the tetragonal Al6 Co1(100) surface (I4/mmm) (4.2 Å film) was studied in optB88-vdW (remark: doubtful: it includes the strain energy of another functional's geometry), where its γ_surf equals 1.45 J/m2. Within PBE+D3, the rhombohedral Hg1 S1 Te1 Zn1(112̄0) surface (R3m) (8.6 Å film) (remark: doubtful: it includes the strain energy of another functional's geometry) is found to have a γ_surf of 0.45 J/m2. the wurtzite cadmium(II) selenide(101̄0) surface (P6₃mc) (14.9 Å film) was studied in PBE+D3(BJ), where its γ_surf equals 0.41 J/m2. Within PBE, the rhombohedral Cd1 Mg2 S5 Zn2(112̄0) surface (R3m) (5.9 Å film) (remark: doubtful: it includes the strain energy of another functional's geometry) is found to have a γ_surf of 0.45 J/m2.